DFT results

DFT-PBEsol run on Ba1 Fe1 Nb1 O6 Pb1 (F-43m) finished: largest spin moment on one atom = 3.917 μB, energy of mixing from Ba2FeNbO6 and Pb2FeNbO6 in the Fm-3m structure = 0.349 meV/atom
DFT (LDA) run on Bi1 Ca1 (P4/mmm), neutral bismuth vacancy defect, 32-atom cell, Bi-rich (remark: doubtful: it includes the strain energy of another functional's geometry) finished: formation energy = 1.31 eV
DFT-PBEsol run on Au2 Cu1 Sn3 (P312), neutral copper antisite on the gold site (next to 2 Cu and 6 Sn), 36-atom cell finished: density of states within about 0.4 eV of the Fermi level = 0.374 states/eV per atom
DFT-PBEsol run on As1 S1 Sc2 (R-3m) finished: volume = 18.4 Å³ per atom
DFT-r2SCAN run on Hf2Bi3Sb3 (Cm) finished: bulk modulus = 70 GPa
vdW-DF3-opt2 run on Al5 Rh1 Y1 (P4/mmm), neutral helium interstitial defect, 56-atom cell, from the pure elements (remark: doubtful: it includes the strain energy of another functional's geometry) finished: formation energy = 1.25 eV
r²SCAN+D4 run on AgCu2O4 (C2/c), N substituting for O, 1 in 16 finished: substitution energy = 3.07 eV
DFT-HSE06 run on Nb3 Ru1 (Immm), (100) face, 9.6 Å film finished: theoretical band gap = 0.00 eV
DFT-HSE06 run on Hf4 N1 O1 (P-1), neutral boron interstitial defect, 36-atom cell, from the pure elements (remark: doubtful: it includes the strain energy of another functional's geometry) finished: formation energy = -0.30 eV
HSE12s run on NiAl2O4 (I41/amd), W substituting for Ni, 1 in 4 finished: density of states within about 0.4 eV of the Fermi level = 0.000 states/eV per atom, net spin moment of the cell = 2 μB, largest spin moment on one atom = 1.785 μB
DFT-r2SCAN run on F5 Fr2 O1 V1 (I4mm) (remark: doubtful) finished: hole mass (harmonic mean over directions) = 4.128 m_e
PET-MAD-S 1.6 (machine-learned potential) run on P1 Pt1 S1 (P2₁3), (001) face, 8.7 Å film finished: surface energy = 0.47 J/m²
DFT-PBEsol run on N2 Te1 Zr2 (P-3m1) finished: volume = 16.4 Å³ per atom
DFT-r2SCAN run on HfTi3Si4 (Pmc21), neutral Ti vacancy (site 1 of 2), 32-atom cell finished: density of states within about 0.4 eV of the Fermi level = 0.434 states/eV per atom
r²SCAN+rVV10 run on Ag2 Br6 Cr1 (R-3) finished: net magnetic moment = 0.23 μB per atom
rev-vdW-DF2 run on hafnium ditelluride (R-3m), 2D slab, 3 layers finished: density of states within about 0.2 eV of the Fermi level = 0.277 states/eV per atom